DFT results

We ran r2SCAN on hexagonal PtTl2 (space group #194) and found that its shear modulus is 3 GPa and its Young's modulus is 9 GPa. When SrTe2 (space group I4/mcm) is calculated with r2SCAN+rVV10, the bulk modulus is 37 GPa. We ran r2SCAN on the (110) face of Heusler Cu2TiAl and found that its work function is 4.62 eV. We ran r2SCAN on monoclinic Ba8Bi2O11 (space group #14) and found that its volume is 20.2 Å³ per atom.